Computed values

compound & case & theory & remark & quadrupole coupling C_Q of ¹⁷O [MHz] & field-gradient asymmetry η \\
\hline
low-density a-InGaZnO₄ model with ρ = 4.75 g·cm⁻³ & O atom (bonded to 1 In, 2 Ga and 1 Zn at 1.88 to 2.23 Å), defect-free, melt-quenched sample 4 & r²SCAN & such values missed their lab check; a learned potential made the glass & 3.94 & 0.56 \\